[r²SCAN on HSE06 geometries] C (Fd-3m), Ge on C's site next to S on C's site, charge -1, spin 1/2, about Cs symmetry, nucleus: C with 4 C at 1.53 to 1.59 Å, 4.56 Å from the atom with the most spin (remark: in a test radical the isotropic part was over 25% off the all-electron value): isotropic ¹³C hyperfine coupling a = 59.4 MHz, axial ¹³C hyperfine coupling b (A∥ = a + 2b) = -0.37 MHz
[PBEsol on HSE06 geometries] 4H-silicon carbide, silicon-gallium pair (Si_C–Ga_Si), 4H polytype, charge 0, spin 1/2, on the hexagonal site of Si and the quasi-cubic site of C, about Cs symmetry, nucleus: C with 3 Si at 1.86 to 1.87 Å and 1 Ga at 1.96 Å, 3.21 Å from the atom with the most spin, mean of 2 alike (remark: a mean over unlike nuclei or directions): isotropic ¹³C hyperfine coupling a = 7.39 MHz, axial ¹³C hyperfine coupling b (A∥ = a + 2b) = 7.43 MHz, net spin on the atom (in its Voronoi cell) = 0.070 electrons